Formula; Symmetry; Case; Functional; Remark; Result; expt.
ordered Si0.5Ge0.125Sn0.375; Cm, monoclinic; -; SCAN; -; N(E) within ~0.2 eV of EF 0.097 states/eV per atom; -
Cd2STe; P3m1; +1.5% biaxial strain in the (0001) plane; GGA-PBEsol; -; mean atomic volume 29.5 Å^3/atom; -
cubic BaTiO3; Pm-3m; +1.2% biaxial strain in the (001) plane; B3LYP; -; calculated Eg^dir 3.379 eV; unstrained BaTiO3 (Pm-3m): band gap 3.41 eV (thermal gap from high-temperature equilibrium conductivity (above 600 C), conductivity minimum vs PO2)
K2AuF4 (potassium gold fluoride); C2/m, monoclinic; input structure in space group P2/c; r²SCAN; -; ΔHf -2.08 eV atom⁻¹; -
AlAgSeS; I212121, orthorhombic; -; DFT-LDA; -; electron effective mass 0.16 m_0; -
Cu2ScAlO4 (copper scandium aluminum oxide); P-3m1, trigonal; -; SevenNet-l3i5+D3(BJ) (machine-learned potential); -; lowest zone-centre optic mode frequency (negative when imaginary) 56.55 cm-1; -
HfZrTi2Si8; Cm; at 6 GPa; GGA-PBE; -; "maximum first-shell bond length around zirconium 2.968 Å; ΔV/V0 -4.232 %"; -
NbRuNiSi2 (niobium ruthenium nickel silicide); I-4m2, tetragonal; using the ZrRuNiSi2 cell parameters; GGA-PBE; -; c-axis resistivity scaling figure of merit (ρ0λ) 8.630 10⁻¹⁶ Ω m²; -
KLaTi2O6 (potassium lanthanum titanium oxide); Amm2, orthorhombic; at 4 GPa; DFT-LDA; -; mean atomic volume 11.3 Å^3/atom; -
Li2AgSn; F-43m; -; GGA-PBEsol; -; ΔHf -0.40 eV atom⁻¹; -
NbMoN2 (niobium molybdenum nitride); P-6, hexagonal; -; DFT-LDA; -; N(E) within ~0.4 eV of EF 0.478 states/eV per atom; -
Mn3Ga; Pm; -0.75% biaxial strain in the (001) plane; GGA-PBEsol; -; calculated energy band gap 0.00 eV; unstrained Mn3Ga (tetragonal DO22, I4/mmm): band gap 0 eV (a metal, no gap)
Ta4Cr2N3 (tantalum chromium nitride); C2/m, monoclinic; -; r²SCAN; doubtful: it includes the strain energy of another functional's geometry; ΔHf -0.76 eV atom⁻¹; -
HfVSiGeTe8; -; sheet; GGA-PBEsol; -; net spin moment 0.08 μ_B/atom; -
Zr2VSe6 (zirconium vanadium selenide); -; 2D sheet; BLYP; -; "N(E) within ~0.2 eV of EF 0.563 states/eV per atom; spin polarization near the Fermi level 85.14 %; largest on-site spin moment 1.203 μ_B"; -
intermetallic Fe2Co3Ni3; P4mm, tetragonal; -2.25% [110] uniaxial strain; GGA-PBEsol; -; "N(E) within ~0.2 eV of EF 0.828 states/eV per atom; spin polarization near the Fermi level -54.67 %; largest on-site spin moment 2.648 μ_B; ΔE vs. the undeformed cell 5.320 meV/atom; tension-positive uniaxial stress -6.971 GPa"; -
zinc-blende tin monocarbide; F-43m, cubic; -; r²SCAN; -; electron effective mass 0.09 m_0; -
Pt3Cd3Ga2; Pmm2; -0.8% uniaxial strain along [001]; r2SCAN+rVV10; -; N(E) within ~0.2 eV of EF 0.315 states/eV per atom; -
ordered Ta0.6Nb0.4C; R-3m, rhombohedral; biaxially strained by +1% in the (0001) plane, cell otherwise fixed; PET-MAD-S 1.6 (machine-learned potential); -; "ΔE vs. the undeformed cell 3.671 meV/atom; average in-plane stress (tensile positive) 5.236 GPa"; -
Sc2InN3 (scandium indium nitride); P-3m1, trigonal; -; GGA-PBE; -; electron effective mass 0.52 m_0; -
cadmium(II) selenide; P63/mmc, hexagonal; -; GGA-PBE; -; ΔHf -0.52 eV atom⁻¹; CdSe (α, P63mc): formation enthalpy -146.8 kJ/mol (298.15 K, Knudsen/torsion effusion)
AlB3N4; Imm2, orthorhombic; at 1.5 GPa; MACE-MPA-0+D3(BJ) (machine-learned potential); -; mean atomic volume 9.5 Å^3/atom; -
intermetallic Co2Ir2NiCu3; P1, triclinic; (001) biaxial strain, ε = -0.8%; GGA-PBE; -; "cell parameter a 4.468 Å; length of lattice vector b 5.167 Å; c 8.634 Å; density ρ 12.71 g/cm³; mean distance to the closest neighbouring atom 2.503 Å; shortest bond length from Co to its first coordination sphere 2.451 Å"; -
VNbO4; -; sheet; GGA-PBEsol; -; calculated energy band gap 0.00 eV; -